First-principles data

otherwise hydrogen-terminated Si(111) surface, reaction SiH4(g) → SiH3* + H* (dissociative adsorption) at two neighbouring top atoms (bare Si and bare Si), A = 1.15 nm² per surface cell
functional: transition-state theory on rev-vdW-DF2//r2SCAN+rVV10
remark: r2SCAN+rVV10 missed its lab check on barriers
log10 of the rate of crossing the barrier in s⁻¹ (from the gas at 1 Torr, per free site, 400 °C): 4.8
log10 of the rate of crossing the barrier in s⁻¹ (from the gas at 1 Torr, per free site, 600 °C): 4.5
log10 of the rate of crossing the barrier in s⁻¹ (from the gas at 1 Torr, per free site, 800 °C): 4.4
log10 of the rate of crossing the barrier in s⁻¹ (from the gas at 1 Torr, per free site, 1000 °C): 4.3

α-cristobalite SiO2(101) at a hydroxyl coverage of 4.9 nm⁻² (one OH per silanol Si), reaction O-Zr(C5H5)(NMe2)2* + NH2 → O-Zr(C5H5)(NMe2)(NMeCH2)* + NH3 (hydrogen abstraction by a radical; following O-H* + ZrCp(NMe2)3 → O-Zr(C5H5)(NMe2)2* + HNMe2; the grafted Zr is bonded to one O of the surface), in-plane supercell area of 1.63 nm²
functional: transition-state theory on RPBE//r2SCAN+rVV10
remark: not checked against measurements; depends by tenths of an eV on whether the radical is hydrogen-bonded; depends on whether the radical takes a hydrogen bond
log10 of the rate of crossing the barrier in s⁻¹ (from the gas at 1 Torr, per free site, 100 °C): 3.9
log10 of the rate of crossing the barrier in s⁻¹ (from the gas at 1 Torr, per free site, 200 °C): 3.8
log10 of the rate of crossing the barrier in s⁻¹ (from the gas at 1 Torr, per free site, 300 °C): 3.7
log10 of the rate of crossing the barrier in s⁻¹ (from the gas at 1 Torr, per free site, 400 °C): 3.7

otherwise hydrogen-covered silicon (001)-(2×1) surface, reaction SnH4(g) → SnH3* + H* (dissociative adsorption) at the two atoms of one dimer (bare Ge and bare Ge), A = 2.36 nm² per surface cell
functional: transition-state theory on RPBE//r2SCAN+rVV10
remark: r2SCAN+rVV10 missed its lab check on barriers
log10 of the rate of crossing the barrier in s⁻¹ (from the gas at 1 Torr, per free site, 400 °C): 0.5
log10 of the rate of crossing the barrier in s⁻¹ (from the gas at 1 Torr, per free site, 600 °C): 1.0
log10 of the rate of crossing the barrier in s⁻¹ (from the gas at 1 Torr, per free site, 800 °C): 1.3
log10 of the rate of crossing the barrier in s⁻¹ (from the gas at 1 Torr, per free site, 1000 °C): 1.6